First-principles data

| Crystal | Space group | Theory | Result | observed |
|---|---|---|---|---|
| La2Cu3O2 | P-3m1 | r2SCAN | D_calc 6.77 g/cc; signed distance to the hull of all other phases (positive above) 88 meV per atom; cohesion energy 5.34 eV atom⁻¹; D(EF) 0.38 per eV per atom | - |
| Pt12Cu8Be | C2/m | r2SCAN | D_calc 16.44 g/cc; signed distance to the hull of all other phases (positive above) 54 meV per atom; cohesion energy 5.09 eV atom⁻¹; D(EF) 0.55 per eV per atom | - |
| rhombohedral Zr₃TiC₄ | R3̄m, #166 | r2SCAN | D_calc 6.21 g/cc; signed distance to the hull of all other phases (positive above) 47 meV per atom; cohesion energy 7.48 eV atom⁻¹; D(EF) 0.14 per eV per atom | - |
| rhombohedral La₂Rh₃Al | R3̄m, #166 | r2SCAN | D_calc 8.86 g/cc; signed distance to the hull of all other phases (positive above) 39 meV per atom; cohesion energy 5.52 eV atom⁻¹; D(EF) 0.37 per eV per atom | - |
| HfGeSi | Cmcm | r2SCAN | D_calc 9.10 g/cc; signed distance to the hull of all other phases (positive above) 52 meV per atom; cohesion energy 5.49 eV atom⁻¹; D(EF) 0.21 per eV per atom | - |
| tetragonal TcAl₂ | I4/mmm, #139 | r2SCAN | D_calc 5.87 g/cc; signed distance to the hull of all other phases (positive above) 68 meV per atom; cohesion energy 4.93 eV atom⁻¹; D(EF) 0.66 per eV per atom | - |
| trigonal Ti₂ReNi₂Ga | P3̄m1, #164 | r2SCAN | D_calc 9.69 g/cc; signed distance to the hull of all other phases (positive above) 19 meV per atom; cohesion energy 5.35 eV atom⁻¹; D(EF) 0.39 per eV per atom | - |
| trigonal Ti₃B₈O₆N₈ | P3̄, #147 | r2SCAN | D_calc 2.80 g/cc; signed distance to the hull of all other phases (positive above) 69 meV per atom; cohesion energy 6.75 eV atom⁻¹ | - |
| monoclinic SbS₂ | C2/m, #12 | r2SCAN+rVV10 | D_calc 4.29 g/cc; signed distance to the hull of all other phases (positive above) 6 meV per atom; cohesion energy 3.22 eV atom⁻¹ | - |
| trigonal Na₃Ge₃SbSi₂O₁₄ | P321, #150 | r2SCAN | D_calc 4.05 g/cc; signed distance to the hull of all other phases (positive above) 26 meV per atom; cohesion energy 5.05 eV atom⁻¹ | - |
| K2NiAs2 | Cmcm | r2SCAN | D_calc 3.74 g/cc; cohesion energy 2.77 eV atom⁻¹; D(EF) 0.428 per eV per atom | - |
| orthorhombic Cs₃In₂Sb₃ | Cmcm, #63 | r2SCAN | D_calc 5.03 g/cc; signed distance to the hull of all other phases (positive above) 32 meV per atom; cohesion energy 2.34 eV atom⁻¹ | - |
| Sr2NCl | R-3m | r2SCAN+rVV10 | D_calc 4.11 g/cc; signed distance to the hull of all other phases (positive above) -100 meV per atom; cohesion energy 4.25 eV atom⁻¹ | - |
| monoclinic Ca₄CdO₅ | C2/m, #12 | r2SCAN | D_calc 4.31 g/cc; signed distance to the hull of all other phases (positive above) 0 meV per atom; cohesion energy 5.20 eV atom⁻¹ | - |
| orthorhombic CsTa₈Si₂Te₈ | C222, #21 | r2SCAN | D_calc 8.11 g/cc; cohesion energy 5.51 eV atom⁻¹; D(EF) 0.131 per eV per atom | - |
| rhombohedral AlTiO₃ | R3̄, #148 | r2SCAN | D_calc 4.28 g/cc; signed distance to the hull of all other phases (positive above) 46 meV per atom; cohesion energy 6.55 eV atom⁻¹ | - |
| monoclinic Au₆AlS₂ | P2₁/m, #11 | r2SCAN | D_calc 12.00 g/cc; signed distance to the hull of all other phases (positive above) 187 meV per atom; cohesion energy 3.53 eV atom⁻¹; D(EF) 0.27 per eV per atom | - |
| CsNb16C8P4Se8 | P-6m2 | r2SCAN | D_calc 5.98 g/cc; signed distance to the hull of all other phases (positive above) -9 meV per atom; cohesion energy 6.31 eV atom⁻¹; D(EF) 0.26 per eV per atom | - |
| hexagonal RaNbO₃ | P6₃/mmc, #194 | r2SCAN+rVV10 | D_calc 7.64 g/cc | - |
| triclinic Al₂₃VTe₁₄S₂₂ | P1, #1 | r2SCAN+rVV10 | D_calc 3.38 g/cc; signed distance to the hull of all other phases (positive above) 30 meV per atom; cohesion energy 4.19 eV atom⁻¹ | - |
| triclinic Ca₈Ni₁₅O₂₁(BO₅)(O₂)₇ | P1, #1 | r2SCAN+U | D_calc 3.77 g/cc; signed distance to the hull of all other phases (positive above) 157 meV per atom | - |
| orthorhombic CaNiO₃ | Pnma, #62 | r2SCAN+U | D_calc 4.43 g/cc | - |
| monoclinic calcium metaphosphate (CaP₂O₆) | C2/c, #15 | r2SCAN+rVV10 | D_calc 2.76 g/cc; signed distance to the hull of all other phases (positive above) 18 meV per atom; cohesion energy 5.68 eV atom⁻¹ | CaP2O6 (phase not stated): density = 2.82 g/cm³ (298 K) |
| Cu29Be3Ge4 | P31m | r2SCAN | D_calc 8.59 g/cc; signed distance to the hull of all other phases (positive above) 36 meV per atom; cohesion energy 3.87 eV atom⁻¹; D(EF) 0.29 per eV per atom | - |
| triclinic As₇PO₂₀ | P1, #1 | r2SCAN | D_calc 4.64 g/cc; signed distance to the hull of all other phases (positive above) 59 meV per atom; cohesion energy 4.15 eV atom⁻¹ | - |
| tetragonal Ir₂SnSi₂ | I4/mmm, #139 | r2SCAN+rVV10 | D_calc 11.27 g/cc; signed distance to the hull of all other phases (positive above) 258 meV per atom; cohesion energy 5.98 eV atom⁻¹; D(EF) 0.33 per eV per atom | - |
| TlInCl2 | P213 | r2SCAN | D_calc 5.64 g/cc; signed distance to the hull of all other phases (positive above) 45 meV per atom; cohesion energy 2.82 eV atom⁻¹ | - |
| YNiO3 | Pnma | r2SCAN | D_calc 6.19 g/cc; signed distance to the hull of all other phases (positive above) -50 meV per atom; cohesion energy 5.98 eV atom⁻¹; D(EF) 0.11 per eV per atom | - |
| orthorhombic Lu₂OCl₄ | Pnna, #52 | r2SCAN | D_calc 4.51 g/cc; cohesion energy 5.23 eV atom⁻¹ | - |
| tetragonal Sc₃Cu₅ | P4/mmm, #123 | r2SCAN | D_calc 6.11 g/cc; signed distance to the hull of all other phases (positive above) 15 meV per atom; cohesion energy 4.18 eV atom⁻¹; D(EF) 0.57 per eV per atom | - |
| monoclinic NiIrGe₂ | P2₁, #4 | r2SCAN+rVV10 | D_calc 12.09 g/cc; signed distance to the hull of all other phases (positive above) 208 meV per atom; cohesion energy 5.30 eV atom⁻¹; D(EF) 0.48 per eV per atom | - |
| monoclinic Co₃₅BO₃₅N | Pm, #6 | r2SCAN+U | D_calc 5.23 g/cc | - |